Simulation summary

| crystal | symmetry | method | remark | energy relative to the composition-weighted average of Ca2BiSbO6 and Sr2BiSbO6 in their R3 forms [meV per atom] |
|---|---|---|---|---|
| BiCaO6SbSr | R3, no. 146 | SevenNet-0 (machine-learned potential) | doubtful: the cell and its end members may not have kept one structure | 13.99 |